{"formula": "gas-phase reaction TiCl3(NHEt) → TiCl3(NH2) + C2H4", "xc": "transition-state theory on r2SCAN-D4//PBE0-D3(BJ)", "remark": "not checked against measurements", "log10 of the high-pressure-limit rate constant in s⁻¹ at 200 °C": -17.6, "log10 of the high-pressure-limit rate constant in s⁻¹ at 300 °C": -12.1, "log10 of the high-pressure-limit rate constant in s⁻¹ at 400 °C": -8.2}
{"formula": "gas-phase reaction BMe2(iBu) → BHMe2 + Me2C=CH2", "xc": "transition-state theory on PBE0-D3(BJ)//ωB97M-V", "remark": "not checked against measurements; the saddle lies below the separated products", "log10 of the high-pressure-limit rate constant in s⁻¹ at 200 °C": -0.7, "log10 of the high-pressure-limit rate constant in s⁻¹ at 300 °C": 1.6, "log10 of the high-pressure-limit rate constant in s⁻¹ at 400 °C": 3.2}
{"formula": "gas-phase reaction TaCl4(O2CH) → TaHCl4 + CO2", "xc": "transition-state theory on PBE0-D3(BJ)", "remark": "not checked against measurements", "log10 of the high-pressure-limit rate constant in s⁻¹ at 200 °C": -1.6, "log10 of the high-pressure-limit rate constant in s⁻¹ at 300 °C": 1.0, "log10 of the high-pressure-limit rate constant in s⁻¹ at 400 °C": 2.9}
{"formula": "gas-phase reaction GaMe2(NHiPr) → GaHMe2 + HN=CMe2", "xc": "transition-state theory on ωB97M-V//PBE0-D3(BJ)", "remark": "not checked against measurements", "log10 of the high-pressure-limit rate constant in s⁻¹ at 200 °C": -2.8, "log10 of the high-pressure-limit rate constant in s⁻¹ at 300 °C": 0.1, "log10 of the high-pressure-limit rate constant in s⁻¹ at 400 °C": 2.1}
{"formula": "gas-phase reaction Mg(OiPr)2 → MgH(OiPr) + Me2CO", "xc": "transition-state theory on CCSD(T)//PBE0-D3(BJ)", "remark": "not checked against measurements; the saddle lies below the separated products", "log10 of the high-pressure-limit rate constant in s⁻¹ at 200 °C": -0.7, "log10 of the high-pressure-limit rate constant in s⁻¹ at 300 °C": 1.8, "log10 of the high-pressure-limit rate constant in s⁻¹ at 400 °C": 3.7}
{"formula": "gas-phase reaction GaCl2(NEtMe) → GaHCl2 + MeN=CHMe", "xc": "transition-state theory on r2SCAN-D4//PBE0-D3(BJ)", "remark": "not checked against measurements", "log10 of the high-pressure-limit rate constant in s⁻¹ at 200 °C": -4.0, "log10 of the high-pressure-limit rate constant in s⁻¹ at 300 °C": -1.0, "log10 of the high-pressure-limit rate constant in s⁻¹ at 400 °C": 1.1}
{"formula": "the gas-phase reaction BMe2(NHEt) → BHMe2 + HN=CHMe", "xc": "transition-state theory on ωB97M-V//PBE0-D3(BJ)", "remark": "not checked against measurements", "log10 of the high-pressure-limit rate constant in s⁻¹ at 200 °C": -13.0, "log10 of the high-pressure-limit rate constant in s⁻¹ at 300 °C": -8.5, "log10 of the high-pressure-limit rate constant in s⁻¹ at 400 °C": -5.3}
{"formula": "the gas-phase reaction SnEtCl3 → SnHCl3 + C2H4", "xc": "transition-state theory on CCSD(T)//PBE0-D3(BJ)", "remark": "not checked against measurements", "log10 of the high-pressure-limit rate constant in s⁻¹ at 200 °C": -22.9, "log10 of the high-pressure-limit rate constant in s⁻¹ at 300 °C": -16.6, "log10 of the high-pressure-limit rate constant in s⁻¹ at 400 °C": -12.2}
{"formula": "the gas-phase reaction GaEt3 → GaHEt2 + C2H4", "xc": "transition-state theory on CCSD(T)//PBE0-D3(BJ)", "remark": "not checked against measurements", "log10 of the high-pressure-limit rate constant in s⁻¹ at 200 °C": -3.3, "log10 of the high-pressure-limit rate constant in s⁻¹ at 300 °C": -0.4, "log10 of the high-pressure-limit rate constant in s⁻¹ at 400 °C": 1.6}
{"formula": "the gas-phase reaction SbH2(NEtMe) → SbH + HNEtMe", "xc": "transition-state theory on PBE0-D3(BJ)", "remark": "not checked against measurements; the products need a change of spin", "log10 of the high-pressure-limit rate constant in s⁻¹ at 200 °C": -4.3, "log10 of the high-pressure-limit rate constant in s⁻¹ at 300 °C": -1.2, "log10 of the high-pressure-limit rate constant in s⁻¹ at 400 °C": 1.0}
{"formula": "gas-phase reaction TiCl3(OtBu) → TiCl3(OH) + Me2C=CH2", "xc": "transition-state theory on ωB97M-V//PBE0-D3(BJ)", "remark": "not checked against measurements", "log10 of the high-pressure-limit rate constant in s⁻¹ at 200 °C": -3.7, "log10 of the high-pressure-limit rate constant in s⁻¹ at 300 °C": -0.7, "log10 of the high-pressure-limit rate constant in s⁻¹ at 400 °C": 1.5}
{"formula": "gas-phase reaction InMe2(NHEt) → InMe2(NH2) + C2H4", "xc": "transition-state theory on ωB97M(2)//PBE0-D3(BJ)", "remark": "not checked against measurements", "log10 of the high-pressure-limit rate constant in s⁻¹ at 200 °C": -16.8, "log10 of the high-pressure-limit rate constant in s⁻¹ at 300 °C": -11.5, "log10 of the high-pressure-limit rate constant in s⁻¹ at 400 °C": -7.8}